{"formula": "In2O3", "sg": "P63/mmc", "case": "at 2 GPa", "xc": "DFT-HSE06", "lowest zone-center optical phonon frequency (negative if imaginary) [cm⁻¹]": 69.57}
{"formula": "niobium gallium carbide", "sg": "#160", "xc": "DFT (LDA)", "DOS within ~0.2 eV of E_F [states/eV per atom]": 0.397, "mean carrier speed at the Fermi energy [10⁵ m/s]": 4.713}